1. Al2NiGeO6 (R3): r2SCAN+U K0 238 GPa